First-principles data

r2SCAN+U gives CaAg2PuCl8 [P2/m, #10] an average volume of silver atoms by Bader partitioning of 19.7 Å^3, an average volume of calcium atoms by Bader partitioning of 13.4 Å^3, an average volume of plutonium atoms by Bader partitioning of 18.5 Å^3 and an average volume of chlorine atoms by Bader partitioning of 31.6 Å^3.